First-principles data

AgSn2TeSe3 (R-3m), neutral Sn-on-Se antisite, 28-atom cell / r2SCAN / density of states within about 0.4 eV of the Fermi level: 0.305 states/eV per atom
La3Pt3P2 (Cmcm) / HLE17 / density of states within about 0.4 eV of the Fermi level: 1.011 states/eV per atom
HfTiZn2 (No. 225), neutral hafnium vacancy, simulation box of 32 atoms / HSE06 / density of states within about 0.4 eV of the Fermi level: 0.466 states/eV per atom
Fe3Co (No. 65), neutral iron vacancy (site 1 of 3), simulation box of 32 atoms / r2SCAN / density of states within about 0.4 eV of the Fermi level: 0.481 states/eV per atom / spin polarisation near the Fermi level: -46.92 % / net spin moment of the cell: 76.33 μB / largest spin moment on one atom: 2.912 μB
Mn2ZrCSi (Cmcm), Fe substituting for Mn, 1 in 12 / N12 / density of states within about 0.4 eV of the Fermi level: 0.746 states/eV per atom / spin polarisation near the Fermi level: -6.90 % / net spin moment of the cell: 9.932 μB / largest spin moment on one atom: 1.011 μB
In5Ga2As2Sb5 (Cm), Ge substituting for In (site 3 of 5), 1 in 15 / r²SCAN+SOC / density of states within about 0.4 eV of the Fermi level: 0.107 states/eV per atom
Mg5Ag2Zn (Pbam), Ga substituting for Zn, 1 in 4 / HSE06 / density of states within about 0.4 eV of the Fermi level: 0.252 states/eV per atom
TaMoSe4 (No. 51) / vdW-DF2 / density of states within about 0.4 eV of the Fermi level: 0.572 states/eV per atom